DFT results

the gas-phase reaction InEt → InH + C2H4 was studied in transition-state theory on r2SCAN-D4//PBE0-D3(BJ) (remark: not checked against measurements; the saddle lies below the separated products), where its common logarithm of the unimolecular rate coefficient in the high-pressure limit (s⁻¹), 200 °C equals 3.1, its common logarithm of the unimolecular rate coefficient in the high-pressure limit (s⁻¹), 300 °C equals 4.9 and its common logarithm of the unimolecular rate coefficient in the high-pressure limit (s⁻¹), 400 °C equals 6.1. An In atom (bonded to 6 O; 3.55 Å from the defect) at interstitial H (charge -1; as a hydroxyl; nearest metals Zn at 2.6 Å, In at 2.6 Å, Zn at 3.0 Å, In at 3.0 Å and In at 3.2 Å) in a-InGaZnO (In:Ga:Zn = 5:1:3) was studied in LAK on r2SCAN geometries (remark: such values missed their lab check, which had only other elements; a learned potential made the glass; it may ionize in a larger cell; metals trap two of the electrons, and in HSE06 such forms are almost never as stable as charge +1; includes a lasting rearrangement of the glass), where its quadrupole coupling constant C_Q of ¹¹⁵In equals -332 MHz. Within transition-state theory on r2SCAN+rVV10, the reaction O-H* + Hf(NEtMe)4 → O-Hf(NEtMe)3* + HNEtMe (with further changes of bonds; Hf(NEtMe)4 = tetrakis(ethylmethylamido)hafnium) on amorphous SiO$_{2}$ with 4.1×10¹⁴ OH/cm² (1.45 nm² cell, gas at 10 Pa) (remark: this method missed its lab check on sticking probabilities; an upper limit; no saddle was found; one patch of a glass that a learned potential made; other bonds change too; the slab has a lower form) is found to have a log10 of the site-normalised net rate (s⁻¹) at 150 °C, parallel reactions not considered of 4.1, a log10 of the site-normalised net rate (s⁻¹) at 250 °C, parallel reactions not considered of 4.1, a log10 of the site-normalised net rate (s⁻¹) at 350 °C, parallel reactions not considered of 4.0 and a log10 of the site-normalised net rate (s⁻¹) at 450 °C, parallel reactions not considered of 4.0. The initial uptake of RuO4 after the inhibitor pyridine (100 Pa; a full layer wherever it stays) on pristine TiN(100) compared to amorphous Si$_{3}$N$_{4}$ bearing NH$_{2}$ (4.3 nm⁻²) and NH (4.3 nm⁻²) (precursor at 10 Pa) was studied in transition-state theory on optB88-vdW//r2SCAN+rVV10 (no better than guessing on published processes) (remark: r2SCAN+rVV10 missed its lab check on sticking probabilities; first steps on ideal surfaces, not a film's selectivity; one patch of a glass that a learned potential made; the slab has a lower form; this approach missed its lab check on selectivity; uptake on TiN(100) may be too high), where its log10 of the uptake rate on TiN(100) over that on Si$_{3}$N$_{4}$ at 150 °C equals 7.9 and its log10 of the uptake rate on TiN(100) over that on Si$_{3}$N$_{4}$ at 250 °C equals 7.3.